crystal	symmetry	functional	result
Rb3BP2	C2/c, No. 15	r²SCAN+rVV10	C11 33.0 GPa; C12 13.1 GPa; C13 15.5 GPa; C22 29.2 GPa; C23 14.0 GPa; C33 33.2 GPa
SrNi2Bi2	I4/mmm, No. 139	HSE	calculated E_gap with SO coupling 0.00 eV
MnCuAuGa	F-43m, No. 216	r²SCAN with spin–orbit coupling	spin magnetisation 0.80 T
RbBeP	Pnma, No. 62	r²SCAN+rVV10 shifted to the HSE06 gap	direct absorption onset at α = 1 μm⁻¹ 3.13 eV; calculated optical absorption onset relative to Eg 0.36 eV; direct absorption onset at α = 10 μm⁻¹ 3.23 eV; direct absorption coefficient at 589 nm 0.00 per μm; ideal solar cell efficiency for a 0.5 μm thick absorber with direct absorption only 3.5 %